Ca$_{2}$BaPAs (space group P4mm, #99); r²SCAN; mean atomic volume 36.5 Å^3/atom